{"compound": "clean m-HfO2(001)", "system": "surface Hf atom (bonded to 6 O, and to Cl of the adsorbate; 1.0 Å below the adsorbate-free surface's top heavy atom) beside reacted TaCl5 (split into Cl4Ta (on Hf and O) and Cl (on Hf)), surface concentration Γ = 0.95 nm⁻²", "method": "r²SCAN ΔSCF on r²SCAN+rVV10 geometries", "remark": "its lab check passed, but had no case like this; the surface is metastable, as it has a lower form; other products may be lower; less sure for a transition metal in a compound", "ΔEB(Hf 4f7/2) relative to the substrate line [eV]": 0.33, "initial-state term of ΔEB(Hf 4f7/2) relative to the substrate line [eV]": 0.30, "relaxation contribution to the Hf 4f7/2 chemical shift with respect to the substrate peak [eV]": 0.03}